First-principles data

formula; symmetry; functional; result
potassium magnesium phosphate; P2_1/c, #14; r2SCAN meta-GGA; "D_calc 2.55 g/cm3; E_hull (compound itself excluded from the hull) -25 meV per atom; cohesive energy Ec 5.19 eV/atom"
Co1 Fe1 Mn1 O4; Pnma, #62; r²SCAN+U; "D_calc 5.15 g/cm3; E_hull (compound itself excluded from the hull) 25 meV per atom"